formula  case  functional  remark  energy of the heaped or upright form less the flat-lying form [eV]
5-atom Ag cluster on bare Ti-terminated TiN(111)  not reacted with the substrate  r²SCAN+rVV10  this method missed its lab check; the program warned about an electronic state; the slab's magnetism may be an artefact  1.04